vdW-DF3-opt2 gives V6CrOs3Ru2 in #71 an atomic volume of 13.2 Å^3/atom.